NbCuNi (Pma2); PBEsol; electronic density of states near the Fermi level (within about 0.4 eV): 1.310 states/eV per atom; G<sub>Hill</sub>: 89.58 GPa; Hill-averaged Young's modulus: 234.8 GPa; Voigt-Reuss-Hill Poisson ratio ν<sub>VRH</sub>: 0.310; polycrystalline longitudinal elastic wave velocity v<sub>l</sub>: 5.945 km s⁻¹; shear sound speed (polycrystalline): 3.118 km s⁻¹
ordered Hf<sub>2</sub>Fe<sub>2</sub>CoRhAl<sub>0.5</sub>In<sub>1.5</sub> (Fmm2); r²SCAN; electronic density of states near the Fermi level (within about 0.4 eV): 0.333 states/eV per atom
ordered Hf<sub>0.5</sub>Zr<sub>0.5</sub>Ta<sub>2</sub>MoC<sub>3</sub> (Pm), ε<sub>biax</sub> = +1.5% in the (010) plane; HSE06; electronic density of states near the Fermi level (within about 0.4 eV): 0.177 states/eV per atom; strain energy: 10.18 meV atom⁻¹; half-trace of the in-plane stress tensor (compression negative): 8.631 GPa
BaPb<sub>6</sub> (Cmcm); r²SCAN+rVV10; electronic density of states near the Fermi level (within about 0.4 eV): 0.448 states/eV per atom